Within DFT (r2SCAN), Sn at the Rh(111)/3C-SiC(111) coincidence interface with Si-terminated SiC (solute occupying the most compressed Rh site, one per 0.75 nm², surface cells matched 4:3, rotated by 30°, SiC strained 0.7% and 0.7%) (remark: not checked against measurements; an idealized interface, with no sites tried inside the SiC) is found to have an E_seg relative to a substitutional site in bulk Rh (negative if bound) of -0.02 eV.